Within DD-PBE0 on HSE06 geometries, N on O's site next to a vacancy of Zn in wurtzite ZnO (P63mc) (charge 0, spin 1/2, about C1 symmetry, nucleus: Zn with 3 O at 1.96 to 1.99 Å and 1 N at 1.99 Å, 1.99 Å from the atom with the most spin) (remark: this charge is never the stable one; the isotropic part lacks core polarization) is found to have a ⁶⁷Zn isotropic hyperfine interaction A_iso of -13.4 MHz and an axial component (A∥ − A_iso)/2 of the ⁶⁷Zn hyperfine tensor of 2.39 MHz.